Calculated properties

the gas-phase dissociative electron attachment e⁻ + LaF3 → LaF2⁻ + F by B2GP-PLYP-D3(BJ)//ωB97X-D3(BJ) (remark: not checked against measurements) -> thermodynamic threshold energy at 0 K 5.68 eV
rocksalt-structured Al₀.₇₅Sc₀.₂₅N with substitutional Gd at a cation fraction of 2.08%, fully relaxed, single Al₃₅Sc₁₂GdN₄₈ SQS by LDA (remark: not checked against measurements) -> cell length a 4.163 Å
gaseous MoO2Cl2(py), name: dichlorodioxo(pyridine)molybdenum by r2SCAN-D4//ωB97X-D3(BJ) (remark: not checked against measurements) -> vertical ionization energy 9.74 eV, adiabatic ionisation energy to the rearranged cation 9.35 eV, electron affinity (vertical) 1.61 eV, AEA 2.09 eV, negative-ion vertical detachment energy 2.34 eV
an extra Y atom in hydrogenated amorphous silicon carbonitride (SiCN:H) with 39% H, charge +3, Fermi level at mid-gap, mean over cells' lowest sites by HSE06 on r2SCAN geometries (remark: not checked against measurements; the glass is a bond-switching model; the glass settled further in some cells) -> insertion energy relative to an isolated Y atom -1.65 eV
loss of I⁻ from gaseous BiI⁻ leaving a neutral Bi atom by ωB97M-V//ωB97X-D3(BJ) (remark: not checked against measurements; a ground state's spin is unsure) -> dissociation energy D_0 0.98 eV
amorphous InGaZnO₄ cooled from the melt at 3 K/ps, O atom (bonded to 2 In, 1 Ga and 1 Zn; 2.93 Å from the defect) at interstitial H (charge -1; as a hydroxyl; nearest metals Zn at 2.3 Å, Zn at 2.5 Å, In at 2.6 Å, In at 2.6 Å and Ga at 3.0 Å) by LAK on r2SCAN geometries (remark: such values missed their lab check; a learned potential made the glass; it may ionize in a larger cell; metals trap two of the electrons, and in HSE06 such forms are almost never as stable as charge +1) -> ¹⁷O C_Q 1.08 MHz
AlAs, substitutional K impurity at the Al site by r2SCAN with HSE06 band edges -> highest stable charge state 1 e, lowest thermodynamically stable charge state -2 e
the gas-phase dissociation TiCl3(NH3) → TiCl2(NH3) + Cl by ωB97M-V//ωB97X-D3(BJ) (remark: not checked against measurements) -> BDE at 0 K 4.41 eV
N on O's site in amorphous In-Ga-Zn oxide (In:Ga:Zn = 1:3:2), at an O site originally bonded to Ga at 1.86 Å, Ga at 1.89 Å, In at 2.19 Å, Fermi level at the conduction band minimum, against ½N2 and ½O2 by HISS (remark: a learned potential made the glass; not checked against measurements, and a related check on crystals missed; one site in one model) -> formation energy at charge -1 3.19 eV
bare TiN(100), Hf atom (bonded to 4 O, and to N of the surface) of intact adsorbed Hf(OMe)4, coverage 0.86 per nm² by r2SCAN ΔSCF on r2SCAN+rVV10 geometries (remark: its lab check passed, but had no case like this; its calibration, in a metal, may not carry over; less sure for a transition metal in a compound) -> Hf 4f7/2 core-electron binding energy (CEBE) from E_F on a scale anchored to one measured line 15.98 eV
free-standing (110) slab of polar orthorhombic (Pca21) Hf₀.₅Zr₀.₅O₂ with 8 cation layers, P_s along c, interleaved Hf and Zr atomic layers, double-sided H₂O adsorption, 3 per side per 37 Å² cell by r2SCAN+rVV10 (remark: not checked against measurements) -> ⟨q_Bader⟩ of cations in cation layer 1 (surface layer = 1, average of both faces) 2.69 e, ⟨q_Bader⟩ of cations in cation layer 2 (surface layer = 1, average of both faces) 2.67 e, ⟨q_Bader⟩ of cations in cation layer 3 (surface layer = 1, average of both faces) 2.68 e, ⟨q_Bader⟩ of cations in cation layer 4 (surface layer = 1, average of both faces) 2.67 e
amorphous HfO2 with 6.7 OH per nm², reaction O-H* + Hf(MeCp)2Me2 → O-Hf(MeCp)2Me* + CH4 (Hf(MeCp)2Me2 = dimethylbis(methylcyclopentadienyl)hafnium) at a full inhibitor layer of butanethiol (bound by BuSH + OH* → C4H9S* + H2O; 3.3 per nm²), less one molecule per cell,, 1.19 nm² cell, gas at 10 Pa by transition-state theory on r2SCAN+rVV10 (remark: not checked against measurements; one patch of a glass that a learned potential made; with estimated vibrations) -> Arrhenius activation energy for reaction from the adsorbed state (250 °C) 0.34 eV, log10(A / s⁻¹) for the reaction from the adsorbed state at 250 °C 11.7, lg(k/s⁻¹) for the reaction starting from the adsorbed state, 250 °C 8.4, log10 k_r (reverse reaction, k_r in s⁻¹) at 250 °C -10.3, log10 of the reaction probability at 250 °C -2.6